rhombohedral GaGeSe (space group R-3m) | HSE06 hybrid DFT (remark: or more) | largest eigenvalue of the HSE06 hole effective mass tensor 50 m_e